Calculated properties

Task: estimate the HSE06 on r2SCAN geometries result for an In atom (neighbours O at 2.08, 2.09, 2.11, 2.12 and 2.30 Å; nearest metal Zn at 3.08 Å; 4.62 Å from the defect) at an O vacancy holding one H (charge 0; as H on metal; the missing O was bonded to 1 In, 1 Ga and 1 Zn; nearest metals Ga at 1.7 Å, Zn at 2.2 Å, In at 2.3 Å, Ga at 2.8 Å and Ga at 3.3 Å) in InGaZnO4 (amorphous, low density, 5.53 g/cm³) (remark: not checked against measurements; a learned potential made the glass; it may ionize in a larger cell; this method's Ga and In couplings were 30 to 70% too small in two measured radicals; the isotropic part lacks core polarization; this form is never the stable one in HSE06).
Answer: isotropic hyperfine interaction with the indium-115 nucleus 159 MHz, ¹¹⁵In A-tensor principal value (smallest by absolute value) 157 MHz, ¹¹⁵In A-tensor principal value (middle by absolute value) 158 MHz and ¹¹⁵In hyperfine interaction along the principal axis of strongest coupling 161 MHz